{"formula": "CoGa2", "sg": "Cmcm, orthorhombic", "case": "(001) face, 22.4 Å thick layer", "xc": "PBEsol", "workfunction [eV]": 4.33}
{"formula": "Sc5In3N8", "sg": "Fmm2, orthorhombic", "xc": "HSE06", "length of lattice vector a [Å]": 6.445, "unit cell dimension b [Å]": 9.096, "c-axis length [Å]": 12.83}